Computed values

vacuum-separated Hf₀.₅Zr₀.₅O₂ (110) slab containing 6 cation planes and constructed from the tetragonal structure (space group P42/nmc), uncapped, strained -3% along both in-plane axes, Hf and Zr each occupying every other cation plane, face indexed on a 3.6 × 3.6 × 5.2 Å lattice
functional: r²SCAN+rVV10
remark: this method missed its lab check; it may have no barrier to the lower form; only metastable
cation interlayer relaxation Δd_1,2 vs. bulk (counted from the surface inward, top and bottom averaged): 3.1 %
cation interlayer relaxation Δd_2,3 vs. bulk (counted from the surface inward, top and bottom averaged): 1.1 %
cation interlayer relaxation Δd_3,4 vs. bulk (counted from the surface inward, top and bottom averaged): 0.5 %